Calculated properties

boron at a Σ13 (510)[001] symmetrical tilt grain boundary in body-centered cubic tungsten, interstitial dopant, areal concentration 1.3×10¹⁸ m⁻² by r2SCAN + Landauer transport (remark: this method missed its lab check on pure metals' clean boundaries; may not be converged) -> increase in resistance-area product over the clean boundary -0.060 fΩ m², specific resistance (resistance × area) 0.729 fΩ m², average electron reflection coefficient 39.1 %, G/A (Landauer) 0.5359 ×10¹⁵ S/m²